First-principles data

When VSbO4 in I41md is calculated with r2SCANh, the formation enthalpy is -2.16 eV/atom.
When Co1 Sc1 in Pm$\bar{3}$m is calculated with DFT (r2SCAN), the mass density is 5.59 g/cm3, the energy above the convex hull of competing phases is -79 meV/atom, the cohesive energy is 4.66 eV/atom and the total DOS at the Fermi energy is 0.29 per eV per atom.
When Ba4CaSb3O12 in Im-3m is calculated with DFT (r2SCAN), the optical transmission window width above the lowest-energy plasmon is 3.07 eV, the width of the photon-energy range with indefinite permittivity is 0.00 eV, the C* (CIE L*C*h) is 5, the L* is 37, the CIELAB a* is -1 and the CIE 1976 colour parameter b* is -5.
When Mg1 N3 Zr2 in Pnma is calculated with DFT (r2SCAN), the lowest of the three principal plasma energies is 3.96 eV, the middle principal plasma frequency normalised by the highest is 0.72, the fraction of incident solar radiation absorbed by a flat surface is 49 %, the light transmittance τ$_{v}$ of a layer of thickness 200 nm under daylight illumination is 8 %, the plasmonic figure of merit −ε′/ε″ at 555 nm is 0.00 and the reflectance (555 nm) is 10 %.
We ran hybrid DFT (HSE06) on In1 N4 Na1 W1 Zn1 in Pc and found that its magnetic moment per atom is 0.00 μ_B/atom.
When Cu2 Ra1 Sn1 Te4 in P3$_{1}$21 is calculated with r2SCAN+rVV10, the mass density is 6.25 g/cm3, the energy above the convex hull of competing phases is 34 meV/atom and the cohesive energy is 3.52 eV/atom.
When B1 Na3 Se3 in P2$_{1}$/c is calculated with hybrid DFT (HSE06), the HSE06 maximum zone-center phonon frequency without the non-analytical term correction is 738 cm^-1, the band strength A of the most intense infrared absorption with the HSE06 hybrid functional is 505 km/mol per formula unit, the volume-normalized sum of all IR mode intensities calculated with HSE06 is 11.51 km/mol per Å³, the HSE06 IR intensity ratio I$_{max}$/ΣI is 27 % and the strongest IR-active phonon frequency from the HSE06 hybrid functional is 721 cm^-1.
We ran r2SCAN+rVV10, from the Fermi surface on Lu1 S1 Se2 in Cmcm and found that its average plasma frequency ω$_{p}$ is 7.26 eV.
We ran r2SCAN with the gap of HSE06, with independent particles on Cs8 Mg3 Te16 Zn9 in P2 (gap: HSE06, wavelength: 248, period: 100, width: 30, height: 150) and found that its refractive index n of the film at 248 nm is 2.82 and its film extinction coefficient at 248 nm is 1.62.
When the (201) surface of NdCrBeB3 in Cmmm is calculated with DFT (r2SCAN), the work function Φ is 3.80 eV.
When the (100) surface of TcBe3 in Pm-3m is calculated with DFT (r2SCAN), the surface energy γ is 2.56 J/m².
We ran DFT (r2SCAN) on N4 Sc1 Ti3 in Pm$\bar{3}$m and found that its formation enthalpy is -1.98 eV/atom.